According to HSE06, a Zr atom (bonded to 6 O at 2.04 to 2.36 Å; 2.1 Å from the defect's centre; 6.3 Å into the orthorhombic Hf0.5Zr0.5O2 from the interface) at an O vacancy (charge 0; 5.7 Å into the orthorhombic Hf0.5Zr0.5O2 from the interface) in a stack of interface model of orthorhombic Hf₀.₅Zr₀.₅O₂(100) on a-SiO₂ (remark: one small model of the interface; the alloy is an ordered stand-in) has a ground-state IAO charge of Zr of 1.34 e.
At the HSE06 level, a Zr atom (bonded to 6 O at 1.95 to 2.49 Å; 0.8 Å into the amorphous SiO2 from the SiO2/ZrO2 interface nearest the channel's lower face) in a stack of ZrO2/SiO2 on Si(001) (remark: one small model of the interface) shows a ground-state IAO charge of Zr of 1.70 e.
At the HSE06 level, a Zr atom (bonded to 7 O at 1.95 to 2.68 Å; 0.6 Å into the monoclinic ZrO2 from the interface) in a stack of (001)-oriented monoclinic ZrO₂ on amorphous SiO₂ (remark: one small model of the interface) shows a ground-state IAO charge of Zr of 1.69 e.
At the HSE06 level, a Zr atom (bonded to 7 O at 2.05 to 2.39 Å; 4.7 Å into the amorphous ZrO2 from the interface) in a stack of amorphous ZrO2 on amorphous Al2O3 (remark: one small model of the interface) shows a ground-state IAO charge of Zr of 1.61 e.